rev-vdW-DF2//r2SCAN+rVV10 gives the reaction O-Hf(OMe)3* + H2O + H2O → O-Hf(OH)(OMe)2* + MeOH + H2O (co-reactant's ligand exchange; following O-H* + Hf(OMe)4 → O-Hf(OMe)3* + MeOH; the grafted Hf is bonded to one O and one OH of the surface) on α-cristobalite SiO2(101) with 4.9 single silanols per nm² (1.63 nm² cell) (remark: not checked against measurements) a coadsorption energy of the two molecules prior to reaction (negative when bound) of -1.69 eV, an energy of the separated products relative to the separated reactants of 0.04 eV, a reaction energy to the adsorbed product state, referenced to the separated reactants, before desorption of -1.37 eV and an energy cost of releasing both volatile products from the surface into the gas phase of 1.40 eV.